compound & symmetry & system & functional & result \\
\hline
tetragonal Mo$_{4}$Rh$_{5}$Zn (101) & P4/mmm & 5.4 Å film & hybrid DFT (HSE06) & work function 4.12 eV \\
tetragonal CaZr$_{4}$Zn$_{5}$ (101) & P4/mmm & 6.6 Å film & hybrid DFT (HSE06) & calculated band gap 0.00 eV \\
rhombohedral TaWMo$_{4}$Al$_{2}$ (11$\bar{2}$0) & R$\bar{3}$m & 11.1 Å film & DFT-PBEsol & work function 4.66 eV \\
orthorhombic Nb$_{3}$As$_{2}$P & Imm2 & - & DFT (r2SCAN) & formation energy -0.90 eV/atom \\